First-principles data

r²SCAN+rVV10 predicts that an adsorbed In monomer on TiN(111) with a full NH overlayer that continues the N sublattice (unreacted with the surface) (remark: this method missed its lab check; an idealized termination) has a binding energy against the free atom (positive if bound) of 2.01 eV.
HSE06+D3(BJ)//r²SCAN+rVV10 gives a single Nb adatom on hydroxylated monoclinic HfO2(-111), with 2.3 terminal OH and 2.3 bridging OH per nm² (unreacted with the surface) (remark: the same calculation in r2SCAN+rVV10 missed its lab check) a binding energy against the free atom (positive if bound) of 2.80 eV.
RPBE predicts that a single Ta adatom on bare CoSi2(111), ending in a Si-Co-Si trilayer (unreacted with the surface) (remark: the same calculation in r2SCAN+rVV10 missed its lab check) has a binding energy against the free atom (positive if bound) of 7.51 eV.
rev-vdW-DF2 predicts that a single Al adatom supported on a MoSe₂ monolayer sheet (unreacted with the surface) (remark: the same calculation in r2SCAN+rVV10 missed its lab check) has a binding energy against the free atom (positive if bound) of 1.36 eV.
r²SCAN+rVV10 gives a single Bi adatom on bare WC(0001), ending in W (unreacted with the surface) (remark: this method missed its lab check) a binding energy against the free atom (positive if bound) of 4.18 eV.
DFT-PBEsol predicts that a single Sb atom adsorbed on Cu(100) (unreacted with the surface) (remark: the same calculation in r2SCAN+rVV10 missed its lab check) has a binding energy against the free atom (positive if bound) of 4.02 eV.
DFT-PBEsol predicts that a single Co adatom on bare rutile TiO2(110) (unreacted with the surface) (remark: the same calculation in r2SCAN+rVV10 missed its lab check; an atom lies within the surface; depends on the slab's thickness) has a binding energy against the free atom (positive if bound) of 4.08 eV.
r²SCAN+rVV10 predicts that the Pd adatom on single-layer 1T-HfS₂ (unreacted with the surface) (remark: this method missed its lab check) has a binding energy against the free atom (positive if bound) of 3.67 eV.
DFT-PBEsol predicts that a single Al adatom on β-Si3N4(10-10) with 4.5 NH2 and 4.5 NH per nm² (unreacted with the surface) (remark: the same calculation in r2SCAN+rVV10 missed its lab check; may include a change of the surface itself) has a binding energy against the free atom (positive if bound) of 1.28 eV.
r²SCAN+rVV10 predicts that a single Zn adatom on α-cristobalite SiO2(101) with 2.4 OSiMe3 and 2.4 OH per nm² (unreacted with the surface) (remark: this method missed its lab check; an atom lies within the surface) has a binding energy against the free atom (positive if bound) of 0.23 eV.
DFT-PBEsol gives one Ru atom adsorbed on Si(111) with each topmost Si atom capped by a single H (allowing chemical reaction with the surface) (remark: the same calculation in r2SCAN+rVV10 missed its lab check; an atom lies within the surface; it reacts with the surface, and a lower structure may well be missing) a binding energy against the free atom (positive if bound) of 6.28 eV.
DFT-PBEsol predicts that a single Re adatom on Pt(111) (unreacted with the surface) (remark: the same calculation in r2SCAN+rVV10 missed its lab check) has a binding energy against the free atom (positive if bound) of 5.79 eV.